Computed values

formula & symmetry & system & functional & remark & result \\
\hline
Li8CeO6 & R-3 & neutral point defect v_Li (3-fold site), 30-atom cell & r²SCAN & - & total spin moment ms of the cell 1 μ_B; maximum local spin moment 0.121 μ_B \\
Zr3GeO8 & I-42m & neutral Zr vacancy (8-fold site), 24-atom cell & PBE & doubtful & total spin moment ms of the cell 4 μ_B \\
ordered Hf0.5Zr0.5SiO4 & I-4m2 & point defect Ga_Si (site 2 of 2), 16.7% Ga & RPBE & doubtful: the moment doesn't fit the electron count, so bands are partly filled on this k-mesh & total spin moment ms of the cell 0.776 μ_B; maximum local spin moment 0.078 μ_B \\
15R-SiC & R3m & neutral point defect v_Si (site 2 of 5), 70-atom cell & r²SCAN & - & total spin moment ms of the cell 2 μ_B; maximum local spin moment 0.385 μ_B \\
InBiC3N6 & R3c & point defect Si_Bi, 1 in 4 & PBEsol & doubtful & total spin moment ms of the cell 0.124 μ_B; maximum local spin moment 0.023 μ_B \\
LuFe2 & Fd-3m & point defect Zn_Fe, 1 in 16 & PBE & doubtful & total spin moment ms of the cell 24.2 μ_B \\
ordered Sc0.25In0.5Al0.25N & P-42m & point defect Cd_In, 25% Cd & PBE & - & total spin moment ms of the cell 1 μ_B; maximum local spin moment 0.166 μ_B \\
Zr3Ge3N8 & R3 & neutral N vacancy (next to 3 Ge), 28-atom cell & revTPSS & doubtful & total spin moment ms of the cell 0.016 μ_B; maximum local spin moment 0.001 μ_B \\
MgZn2O3 & P3m1 & point defect Li_Mg (site 1 of 2), 1 in 6 & PBEsol & doubtful & total spin moment ms of the cell 0.024 μ_B; maximum local spin moment 0.002 μ_B \\
calcite-type AlBO3 & R-3c & point defect Ge_B, 1 in 8 & vdW-DF2 & - & total spin moment ms of the cell 1 μ_B; maximum local spin moment 0.403 μ_B \\
ZrSnS4 & P-3m1 & point defect Nb_Zr, 16.7% Nb & LDA & doubtful: the moment doesn't fit the electron count, so bands are partly filled on this k-mesh & total spin moment ms of the cell 0.606 μ_B; maximum local spin moment 0.218 μ_B \\
Sn3N4 & P31c & neutral point defect v_Sn (site 1 of 2), 28-atom cell & r²SCAN & - & total spin moment ms of the cell 4 μ_B; maximum local spin moment 0.742 μ_B \\